Computed values

Compound	Space group	Case	Theory	Remark	Result
gaseous SiH2(py)	-	name: dihydrido(pyridine)silicon	CCSD(T)//ωB97X-D3(BJ)	not checked against measurements	vertical ionization energy 7.00 eV; adiabatic ionization energy 6.44 eV; vertical electron affinity 0.36 eV; adiabatic electron affinity 0.77 eV; anion vertical detachment energy 0.96 eV
clean TiN(100)	-	reaction [C4H10O3Si]H* + Ru(EtCp)2 → [C4H10O3Si]Ru(EtCp)* + EtCpH (Ru(EtCp)2 = bis(ethylcyclopentadienyl)ruthenium) at a full inhibitor layer of butyltrihydroxysilane (bound by Si(nBu)(OH)3 → SiC4H11O3* + ½ H2; 5.6 per nm²), lateral cell area: 1.78 nm²	rev-vdW-DF2//r²SCAN+rVV10	not checked against measurements; from a constrained structure, not a true saddle; its electronic state is in doubt	activation barrier (from the adsorbed state) 8.96 eV
KNbO3 perovskite	-	(001)-oriented film under -1% biaxial strain, space group P4mm, pseudocubic axes with a ≤ b, single domain, 0 K, constant strain	LDA	the same calculation in r2SCAN+rVV10 missed its lab check; functionals give different space groups; the cell is polar, so this may be a frozen ferroelectric's response	mean static permittivity 900; static permittivity normal to the film 26.1; static permittivity along a 1340; static permittivity along b 1340; static permittivity along c 26.1
free-standing monolayer 1H-MoS2 with a 21.8°, Mo-Mo-bonded 5-7 tilt boundary and one adsorbed Nb atom	-	TS for passing through the sheet	r²SCAN+rVV10	-	deformation energy of the sheet 2.40 eV
gas-phase reaction GeH3(OiPr) → GeH3(OH) + propene	-	-	r²SCAN-D4//PBE0-D3(BJ)	not checked against measurements	reaction enthalpy at 298 K 65.3 kJ/mol
bare Mo(110) surface	-	ordered monolayer of the alkyne C8H6 (R-C≡CH → RCC* + ½ H2, R = phenyl), Γ = 4.77 molecules nm⁻², 2/cell	optB88-vdW on rev-vdW-DF2 geometries	not checked against measurements; noisy by about 0.05 eV	work function of the uncoated surface 4.84 eV
Fe	Im-3m	in tension along [111], other stresses relaxed	PBEsol	-	strain energy (at 1% tensile strain) 1.1 meV/atom; strain energy (at 2.5% tensile strain) 6.4 meV/atom; strain energy (at 5% tensile strain) 22.3 meV/atom; strain energy (at 7.5% tensile strain) 43.9 meV/atom; strain energy (at 10% tensile strain) 70.5 meV/atom; strain energy (at 12.5% tensile strain) 102.5 meV/atom
He–Si pair (neutral atoms, isolated)	-	head-on approach along the lowest potential curve found, at the stated c.m. energy	scalar-relativistic PBE0	not checked against measurements	distance of closest approach (at 1 eV) 1.526 Å; distance of closest approach (at 3 eV) 1.239 Å; distance of closest approach (at 10 eV) 0.973 Å; distance of closest approach (at 30 eV) 0.753 Å; distance of closest approach (at 100 eV) 0.522 Å; distance of closest approach (at 300 eV) 0.3161 Å
C	Fd-3m	N on C's site next to Si on C's site, in its lowest form at each charge	DD-r²SCAN	-	lowest principal value of the elastic dipole (positive if it expands the crystal) (charge 0) 20.1 eV; middle principal value of the elastic dipole (positive if it expands the crystal) (charge 0) 23.5 eV; highest principal value of the elastic dipole (positive if it expands the crystal) (charge 0) 46.3 eV
TiAl	P4/mmm	randomly placed Al atoms on Ti sites, 5.9 per 100 lattice sites, or 12% of the Ti sites, atoms at rest, averaged over directions	PBEsol + Kubo-Greenwood	not checked against measurements	residual resistivity 71.9 μΩ cm; residual resistivity per defect concentration 12 μΩ cm per % of sites
LaF3 bulk phase	P-3c1	etch reaction LaF3(s) + 2 pyridine(g) → LaF3(py)2(g) (py = pyridine)	RPBE//r²SCAN+rVV10	only r2SCAN+rVV10 has a lab check's verdict	overall reaction energy per atom removed 1.06 eV
gaseous Mo(NtBu)2Br2	-	name: dibromobis(tert-butylimido)molybdenum	ωB97M-V//ωB97X-D3(BJ)	-	Mo 4d share of the extra electron's orbital in the relaxed anion 62 %; Br 4p share of the extra electron's orbital in the relaxed anion 17 %; N 2p share of the extra electron's orbital in the relaxed anion 10 %; share of the extra electron's orbital in the relaxed anion that lies outside the free atoms' occupied shells 6 %; root-mean-square radius of the extra electron's orbital in the relaxed anion 1.8 Å
methylated amorphous SiO2 (a model of SiOCH), with 2.8 Si-CH3 and 1.4 OH per nm²	-	inhibitor layer of aniline (bound by aniline → C6H6N* + H*, opening a bond of the surface), 1.45 nm² cell, 0.7 molecules per nm²	r²SCAN+rVV10	one patch of a glass that a learned potential made; sensitive to the site; the slab may have a lower form; this layer may not form	highest occupied level of the slab (relative to vacuum) -5.40 eV; lowest unoccupied level of the slab (relative to vacuum) -1.27 eV
single Pd atom adsorbed on free-standing pentagonal PdSe2 monolayer	-	-	rev-vdW-DF2	not checked against measurements	binding energy of the free neutral atom to the sheet (positive if bound) 2.65 eV
a single N adatom on Ir(111)	-	-	r²SCAN+rVV10	-	distance to the nearest Ir atom (at the easiest hop's saddle) 1.86 Å; height above the clean surface's outermost atom (at the easiest hop's saddle) 1.35 Å; Bader charge (at the easiest hop's saddle) -0.69 e; magnitude of its Hirshfeld spin moment (at the easiest hop's saddle) 0.00 μB
Hf2Si2O5N2 in non-crystalline form	-	reaction Si-N + HF → Si-F + H-N of one molecule with one Si-N bond, at one 1.7 Å bond picked as typical, with the attacked Si bonded to 2 O and 2 N, and the leaving N to 3 Si at angles of 122° and 123° to the bond, with the molecule beside it, before it reacts	r²SCAN+rVV10	a learned potential made the glass; other bonds change too	Bader charge of the attacked Si 3.18 e; Bader charge of the leaving N -2.33 e; Bader charge of the molecule's F -0.81 e; Bader charge of the transferred H 0.79 e
amorphous 3:1:1 indium-gallium-zinc oxide	-	Zn atom (bonded to 4 O; 2.35 Å from the defect) at interstitial H (charge -1; as a hydroxyl; nearest metals Zn at 2.3 Å, Zn at 2.5 Å, In at 2.5 Å, In at 2.8 Å and Ga at 3.0 Å)	r2SCAN	such values missed their lab check; a learned potential made the glass; metals trap two of the electrons, and in HSE06 such forms are almost never as stable as charge +1; includes a lasting rearrangement of the glass	quadrupole coupling C_Q of ⁶⁷Zn 33.8 MHz; field-gradient asymmetry η 0.56
otherwise clean Ge(001)-2×1 under −1.5% in-plane strain	-	reaction SiH2* → SiH* + H* (decomposition of an adsorbed fragment; the group's H moves to a surface Ge atom that is bonded to its site) bridging neighbouring atoms of two dimers in one row (Ge and Ge), 2.48 nm² slab cell	HSE06-D3(BJ)//r²SCAN+rVV10	not checked against measurements	reaction energy 0.47 eV; reaction energy (to the product, at the best site found) -0.19 eV
the aqueous cleavage of the Zn-O bond of Zn(OH)(H2O)2-OZn(OH)(H2O)2 (a cluster model of an oxide of In, Ga, Zn or Sn, such as IGZO or ITO) by H2PO4⁻	-	3 further explicit waters, etchant at 1 mol/L, a path on which the metal first binds the new group	r²SCAN-D4/SMD//B3LYP-D4	this method missed its lab check; the change with temperature is unreliable; the metal has fewer neighbors than in many solids, so may react far more easily than its film; the metal may hold too few waters; ωB97M-V's barriers on metals are below measured ones; forms with a further bridge, which can be much lower, were left out	log10 of the Eyring rate per bond in s⁻¹ (80 °C, 1 mol/L of etchant) 9.0; log10 of the Eyring rate per bond in s⁻¹ (160 °C, 1 mol/L of etchant) 9.7
gaseous RhH(PF3)4	-	name: hydridotetrakis(trifluorophosphine)rhodium	r²SCAN-D4//ωB97X-D3(BJ)	not checked against measurements	vertical ionization energy 9.22 eV; adiabatic ionization energy 8.15 eV; adiabatic electron affinity 1.20 eV; anion vertical detachment energy 2.59 eV
Si(111), with one H on each top Si atom	-	etch step (*Si)GeI3 + HF(g) → *SiH + GeI3F(g) (HF breaking the last Ge-Si back bond), 1.15 nm² cell	r²SCAN+rVV10	-	Ge-F distance at the transition state (a bond that the reaction forms) 2.01 Å; Si-H distance at the transition state (a bond that the reaction forms) 1.73 Å; F-H distance at the transition state (a bond that the reaction breaks) 1.31 Å; Ge-Si distance at the transition state (a bond that the reaction breaks) 3.02 Å; lower bound on the transition state's imaginary frequency 1080 cm-1
TiReSi	P-62m, no. 189	r2SCAN lattice parameters and atomic positions	LAK + Boltzmann transport with a constant mean free path	not checked against measurements	transverse orbital magnetoresistance Δρ/ρ (averaged over three axes, with field times mean free path at 100 T nm) 0.90 %; transverse orbital magnetoresistance Δρ/ρ (averaged over three axes, with field times mean free path at 1000 T nm) 36 %; longitudinal orbital magnetoresistance Δρ/ρ (averaged over three axes, with field times mean free path at 100 T nm) 0.57 %; longitudinal orbital magnetoresistance Δρ/ρ (averaged over three axes, with field times mean free path at 1000 T nm) 15 %
clean Ru(0001) surface	-	band of the Ru-S stretch of S bonded to C and three Ru (the lower in wavenumber of 2 such; one mode per cell) at the reacting site after the step EtSH → SEt* + H* (EtSH dissociates at a bond to H), lateral cell size 1.0 nm²	rev-vdW-DF2	such values missed their lab check in r2SCAN+rVV10; the product may have lower forms	harmonic wavenumber 306 cm-1
one W atom on free-standing graphene with a 555-777 divacancy	-	adatom binding site, substrate supercell of 70 atoms	r²SCAN+rVV10	-	work function (on the atom's side) 4.42 eV
polar orthorhombic ZrO2 (space group Pca2_1) with 3.12% of the cations replaced by In and 3.12% by Ta	-	zero stress, single Zr30InTaO64 SQS, lowest-energy unconstrained switching path found, 32 f.u. reversed	HSE06 on r²SCAN+rVV10 geometries	-	calculated band gap (at the transition state) 5.5 eV
amorphous In-Ga-Zn oxide (In:Ga:Zn = 1:1:4)	-	O atom (bonded to 1 In, 1 Ga and 1 Zn; 2.91 Å from the defect) at interstitial H (charge -1; as H on metal; nearest metals Ga at 1.5 Å, Ga at 2.3 Å, Zn at 2.5 Å, Zn at 3.0 Å and Ga at 3.1 Å)	LAK on r²SCAN geometries	such values missed their lab check; a learned potential made the glass; usually not the lowest form at this charge	quadrupole coupling C_Q of ¹⁷O 5.42 MHz
interstitial H in amorphous In-Ga-Zn oxide (In:Ga:Zn = 2:3:1)	-	174-atom sample no. 2	DD-PBE0 + transition-state theory with r²SCAN prefactors	a learned potential made the glass; the activation energy is too high, to judge by measurements	log10 of the defect's diffusivity in cm²/s (charge +1, at 100 °C) -21.3; log10 of the defect's diffusivity in cm²/s (charge +1, at 200 °C) -17.1; log10 of the defect's diffusivity in cm²/s (charge +1, at 300 °C) -14.4; log10 of the defect's diffusivity in cm²/s (charge +1, at 400 °C) -12.5
reaction MoO2Cl2(g) + Si2H6(g) → MoO2(SiH3)Cl(g) + SiH3Cl(g)	-	-	ωB97X-D3(BJ)	-	transition-state entropy at 298 K and 1 bar (relative to the separated reactants, singlet path) -167.9 J/(mol K); zero-point contribution to the transition-state enthalpy (relative to the separated reactants, singlet path) 8.2 kJ/mol
polar orthorhombic Hf0.5Zr0.5O2 (space group 29) with a cation-site Ge fraction of 9.38%	-	zero stress, single Zr15Hf14Ge3O64 SQS, homogeneous polarization switching via the tetragonal phase	PBEsol	the same calculation in r2SCAN+rVV10 missed its lab check; real films switch at far lower fields	intrinsic coercive field from the path's steepest slope (forward) 9.4 MV/cm; intrinsic coercive field from the path's steepest slope (backward) 6.5 MV/cm
La-doped, O-deficient Pca2_1 Hf0.5Zr0.5O2 with La on 6.25% of cation sites and O vacancies on 1.56% (charge-compensating) plus 3.12% (uncompensated) of the O sites	-	0 GPa, Hf15Zr15La2O61 quasirandom supercell, single configuration, single domain, 1-axis on the long axis, 3-axis on the polarization vector as defined from cubic fluorite	PBEsol	not checked against measurements; the gap is narrow, which makes responses unsure	elastic constant C44 81 GPa; elastic constant C55 76 GPa; elastic constant C66 106 GPa
B2 NiAl	Pm-3m	Zn on Al's site	PBEsol	not checked against measurements	relaxation volume -0.5 Å³; slope of the formation energy with tensile biaxial strain in the (001) plane 3 meV/%; slope of the formation energy with tensile strain under uniaxial stress along [100] 1 meV/%
unsaturated bond on a Ge atom bonded to three other Ge atoms, close to the interface of Al2O3 on Ge(001)	-	0.5 Å deep in Ge, interface 2, bottom Ge(001)/Al2O3 interface	HSE06	one site in one model; this method missed its lab check	isotropic Ge-73 hyperfine coupling of the atom with the most spin (charge state 0) -263.5 MHz